First-principles data

## Hf₃TiSe₈ (P2/m), two-dimensional crystal, layer number N = 1
optB88-vdW results
cleavage energy: 0.38 J/m²

## Y₃RhPd₂In₂Sn (Cm), neutral antisite Rh on the Pd sublattice (RhPd), 27-atom supercell, elemental reference states
PET-MAD-S 1.6 (machine-learned potential) results
formation energy: 0.18 eV